Computed values

An O atom (bonded to 3 In and 1 Zn; 2.99 Å from the defect) at an O vacancy holding one H (charge -1; as H on metal; the missing O was bonded to 3 In; nearest metals In at 1.5 Å, In at 2.1 Å, In at 2.4 Å, Zn at 2.4 Å and In at 3.6 Å) in amorphous oxide of In and Zn in the atomic ratio 2:1 was studied in r2SCAN (remark: not checked against measurements; a learned potential made the glass; it may ionize in a larger cell; metals trap two of the electrons, and in HSE06 such forms are almost never as stable as charge +1; includes a lasting rearrangement of the glass; without the cell's charged background, about 0.2 eV higher per unit of positive charge; with the core hole its sign may differ), where its initial-state O 1s core-level binding energy shift relative to the O average in the defect-free film equals 0.18 eV and its initial-state O 1s core-level shift (CLS) from the same atom's binding energy in the pristine structure equals -0.06 eV.

An O atom (bonded to 3 Ga; 3.04 Å from the defect) at an O vacancy holding two H (charge 0; as two H on metals; the missing O was bonded to 3 Zn; nearest metals Zn at 1.6 Å, Zn at 2.1 Å, Zn at 2.3 Å, Zn at 3.1 Å and In at 3.7 Å) in a-InGaZnO₄ model prepared by cooling at 270 K/ps was studied in r2SCAN (remark: not checked against measurements; a learned potential made the glass; with the core hole its sign may differ), where its initial-state O 1s core-level binding energy shift relative to the O average in the defect-free film equals 0.25 eV and its initial-state O 1s core-level shift (CLS) from the same atom's binding energy in the pristine structure equals -0.28 eV.

Within r2SCAN, an O atom (bonded to 1 Ga and 2 Zn; 3.41 Å from the defect) at an O vacancy holding one H (charge -1; as H on metal; the missing O was bonded to 4 In; nearest metals In at 1.7 Å, In at 2.2 Å, In at 2.3 Å, In at 2.6 Å and In at 3.7 Å) in amorphous indium gallium zinc oxide with an atomic ratio of In:Ga:Zn = 5:1:6 (remark: not checked against measurements; a learned potential made the glass; it may ionize in a larger cell; metals trap two of the electrons, and in HSE06 such forms are almost never as stable as charge +1; without the cell's charged background, about 0.2 eV higher per unit of positive charge; with the core hole its sign may differ) is found to have an initial-state O 1s core-level binding energy shift relative to the O average in the defect-free film of -0.12 eV and an initial-state O 1s core-level shift (CLS) from the same atom's binding energy in the pristine structure of -0.03 eV.

Within r2SCAN, an O atom (bonded to 3 In and 1 Ga; 2.81 Å from the defect) at an O vacancy holding one H (charge -1; as H on metal; the missing O was bonded to 3 In and 1 Ga; nearest metals In at 2.0 Å, Ga at 2.1 Å, In at 2.5 Å, In at 3.3 Å and In at 3.6 Å) in amorphous oxide of In and Ga in the atomic ratio 3:1 (remark: not checked against measurements; a learned potential made the glass; it may ionize in a larger cell; metals trap two of the electrons, and in HSE06 such forms are almost never as stable as charge +1; includes a lasting rearrangement of the glass; without the cell's charged background, about 0.2 eV higher per unit of positive charge; with the core hole its sign may differ) is found to have an initial-state O 1s core-level binding energy shift relative to the O average in the defect-free film of 0.20 eV and an initial-state O 1s core-level shift (CLS) from the same atom's binding energy in the pristine structure of 0.44 eV.

An O atom (bonded to 1 In and 2 Ga; 2.82 Å from the defect) at interstitial H (charge +1; as a hydroxyl; nearest metals Ga at 2.3 Å, Zn at 2.4 Å, Ga at 2.7 Å, Zn at 2.9 Å and Ga at 3.6 Å) in amorphous indium gallium zinc oxide with an atomic ratio of In:Ga:Zn = 1:1:2 was studied in r2SCAN (remark: not checked against measurements; a learned potential made the glass; without the cell's charged background, about 0.2 eV higher per unit of positive charge; with the core hole its sign may differ), where its initial-state O 1s core-level binding energy shift relative to the O average in the defect-free film equals 0.15 eV and its initial-state O 1s core-level shift (CLS) from the same atom's binding energy in the pristine structure equals -0.10 eV.

An O atom (bonded to 1 Ga and 3 Zn; 2.73 Å from the defect) at an O vacancy (charge 0; the missing O was bonded to 1 Ga and 3 Zn; nearest metals Zn at 1.5 Å, Zn at 1.6 Å, Zn at 1.9 Å, Ga at 2.6 Å and Zn at 3.1 Å) in amorphous indium gallium zinc oxide with an atomic ratio of In:Ga:Zn = 1:3:6 was studied in r2SCAN (remark: not checked against measurements; a learned potential made the glass; includes a lasting rearrangement of the glass; with the core hole its sign may differ), where its initial-state O 1s core-level binding energy shift relative to the O average in the defect-free film equals 0.06 eV and its initial-state O 1s core-level shift (CLS) from the same atom's binding energy in the pristine structure equals 0.52 eV.

Within r2SCAN, an O atom (bonded to 2 Ga and 1 Zn; 3.18 Å from the defect) at an O vacancy (charge 0; the missing O was bonded to 2 Ga and 1 Zn; nearest metals Zn at 1.6 Å, Ga at 1.6 Å, Ga at 2.7 Å, Zn at 3.7 Å and Ga at 3.7 Å) in amorphous oxide of Ga and Zn in the atomic ratio 1:1 (remark: not checked against measurements; a learned potential made the glass; with the core hole its sign may differ) is found to have an initial-state O 1s core-level binding energy shift relative to the O average in the defect-free film of 0.45 eV and an initial-state O 1s core-level shift (CLS) from the same atom's binding energy in the pristine structure of 0.07 eV.

Within r2SCAN, an O atom (bonded to 1 In and 2 Ga; 3.63 Å from the defect) at interstitial H (charge -1; as H on metal; nearest metals In at 1.7 Å, In at 2.0 Å, Ga at 3.2 Å, Ga at 3.5 Å and In at 3.5 Å) in amorphous oxide of In and Ga in the atomic ratio 1:1 (remark: not checked against measurements; a learned potential made the glass; usually not the lowest form at this charge; includes a lasting rearrangement of the glass; without the cell's charged background, about 0.2 eV higher per unit of positive charge; with the core hole its sign may differ) is found to have an initial-state O 1s core-level binding energy shift relative to the O average in the defect-free film of -0.15 eV and an initial-state O 1s core-level shift (CLS) from the same atom's binding energy in the pristine structure of -0.07 eV.

Within PBEsol on HSE06 geometries, the model's only O atom bonded to three Zr in the amorphous SiO2 on the channel's lower face in a stack of ZrO₂/SiO₂/Si(001) (remark: atoms' shifts narrowly missed their lab check; one small model of the interface; includes this model's interface dipole) is found to have an initial-state O 1s binding-energy shift (relative to the mean line inside the amorphous SiO2 on the channel's upper face) of 0.02 eV.

An O atom (bonded to 2 In and 2 Zn; 3.52 Å from the defect) at an O vacancy (charge +2; the missing O was bonded to 1 In, 1 Ga and 2 Zn; nearest metals Zn at 1.9 Å, In at 2.4 Å, Zn at 2.8 Å, Ga at 2.8 Å and Ga at 3.6 Å) in amorphous indium gallium zinc oxide with an atomic ratio of In:Ga:Zn = 2:1:1 was studied in r2SCAN (remark: not checked against measurements; a learned potential made the glass; includes a lasting rearrangement of the glass; without the cell's charged background, about 0.2 eV higher per unit of positive charge; with the core hole its sign may differ), where its initial-state O 1s core-level binding energy shift relative to the O average in the defect-free film equals 0.47 eV and its initial-state O 1s core-level shift (CLS) from the same atom's binding energy in the pristine structure equals 0.10 eV.

An O atom (bonded to 3 In and 1 Zn; 3.73 Å from the defect) at interstitial H (charge +1; as a hydroxyl; nearest metals Zn at 2.2 Å, In at 2.5 Å, In at 2.6 Å, In at 2.7 Å and In at 2.9 Å) in amorphous indium gallium zinc oxide with an atomic ratio of In:Ga:Zn = 10:1:1 was studied in r2SCAN (remark: not checked against measurements; a learned potential made the glass; without the cell's charged background, about 0.2 eV higher per unit of positive charge; with the core hole its sign may differ), where its initial-state O 1s core-level binding energy shift relative to the O average in the defect-free film equals 0.34 eV and its initial-state O 1s core-level shift (CLS) from the same atom's binding energy in the pristine structure equals 0.14 eV.

An O atom (bonded to 3 In; 3.63 Å from the defect) at an O vacancy (charge +2; the missing O was bonded to 3 In and 1 Zn; nearest metals Zn at 2.5 Å, In at 2.6 Å, In at 2.7 Å, In at 2.7 Å and In at 3.0 Å) in amorphous oxide of In and Zn in the atomic ratio 5:1 was studied in r2SCAN (remark: not checked against measurements; a learned potential made the glass; without the cell's charged background, about 0.2 eV higher per unit of positive charge; with the core hole its sign may differ), where its initial-state O 1s core-level binding energy shift relative to the O average in the defect-free film equals -0.30 eV and its initial-state O 1s core-level shift (CLS) from the same atom's binding energy in the pristine structure equals 0.21 eV.

An O atom (bonded to 3 In; 2.83 Å from the defect) at interstitial H (charge -1; as a hydroxyl; nearest metals Zn at 2.4 Å, Zn at 2.5 Å, In at 2.5 Å, In at 2.6 Å and In at 2.7 Å) in amorphous oxide of In and Zn in the atomic ratio 1:1 was studied in r2SCAN (remark: not checked against measurements; a learned potential made the glass; it may ionize in a larger cell; metals trap two of the electrons, and in HSE06 such forms are almost never as stable as charge +1; includes a lasting rearrangement of the glass; without the cell's charged background, about 0.2 eV higher per unit of positive charge; with the core hole its sign may differ), where its initial-state O 1s core-level binding energy shift relative to the O average in the defect-free film equals -0.39 eV and its initial-state O 1s core-level shift (CLS) from the same atom's binding energy in the pristine structure equals -0.20 eV.

Within r2SCAN, an O atom (bonded to 2 In and 1 Ga; 3.11 Å from the defect) at interstitial H (charge -1; as a hydroxyl; nearest metals In at 2.6 Å, In at 2.6 Å, In at 2.8 Å, Zn at 3.1 Å and In at 3.2 Å) in amorphous indium gallium zinc oxide with an atomic ratio of In:Ga:Zn = 2:2:1 (remark: not checked against measurements; a learned potential made the glass; metals trap two of the electrons, and in HSE06 such forms are almost never as stable as charge +1; includes a lasting rearrangement of the glass; without the cell's charged background, about 0.2 eV higher per unit of positive charge; with the core hole its sign may differ) is found to have an initial-state O 1s core-level binding energy shift relative to the O average in the defect-free film of 0.12 eV and an initial-state O 1s core-level shift (CLS) from the same atom's binding energy in the pristine structure of -0.16 eV.

Within r2SCAN, an O atom (bonded to 1 Ga and 2 Zn; 3.01 Å from the defect) at an O vacancy holding one H (charge -1; as H on metal; the missing O was bonded to 1 In, 1 Ga and 1 Zn; nearest metals Zn at 1.8 Å, In at 2.3 Å, Ga at 2.8 Å, Zn at 3.2 Å and Ga at 3.5 Å) in amorphous indium gallium zinc oxide with an atomic ratio of In:Ga:Zn = 1:3:2 (remark: not checked against measurements; a learned potential made the glass; metals trap two of the electrons, and in HSE06 such forms are almost never as stable as charge +1; includes a lasting rearrangement of the glass; without the cell's charged background, about 0.2 eV higher per unit of positive charge; with the core hole its sign may differ) is found to have an initial-state O 1s core-level binding energy shift relative to the O average in the defect-free film of -0.38 eV and an initial-state O 1s core-level shift (CLS) from the same atom's binding energy in the pristine structure of 0.13 eV.

Within r2SCAN, an O atom (bonded to 3 Ga; 2.68 Å from the defect) at an O vacancy holding one H (charge -1; as H on metal; the missing O was bonded to 3 Ga; nearest metals Ga at 1.7 Å, Ga at 1.9 Å, Ga at 2.2 Å, Ga at 2.7 Å and Ga at 3.2 Å) in Ga₂O₃ with an amorphous structure (remark: not checked against measurements; a learned potential made the glass; metals trap two of the electrons, and in HSE06 such forms are almost never as stable as charge +1; without the cell's charged background, about 0.2 eV higher per unit of positive charge; with the core hole its sign may differ) is found to have an initial-state O 1s core-level binding energy shift relative to the O average in the defect-free film of -0.20 eV and an initial-state O 1s core-level shift (CLS) from the same atom's binding energy in the pristine structure of -0.04 eV.